Calculated properties

Task: estimate the DFT (r2SCAN) result for VRuRhPt (space group #47).
Answer: Pt 5d electron count per atom (filled states) 8.8 and platinum 5d band centre (filled states only, Fermi level at zero) -4.46 eV

Q: What does DFT (r2SCAN) give for RhIr3 (space group #139) (remark: metallic, and in good metals electrons carry most of the heat)?
A: The ratio of bulk modulus to shear modulus is 1.61, the longitudinal wave velocity is 5.70 km/s, the transverse sound velocity is 3.32 km/s, the average elastic wave velocity v_m is 3.68 km/s, the Debye temperature (Θ_D) is 454 K and the κ_L,min is 1.2 W/mK.

Task: estimate the DFT (r2SCAN) result for Ca3AgGa3Si2 (space group #189).
Answer: nearest-neighbour Ga–Si distance 2.66 Å, nearest-neighbour Ag–Ga distance 2.80 Å and nearest-neighbour Ca–Ag distance 2.95 Å

Q: What does r2SCAN+rVV10 give for NaZrBr4 (space group P2/m)?
A: The b-axis hole mass m_h,b is 0.43 m_e and the hole effective mass along the a axis is 28 m_e.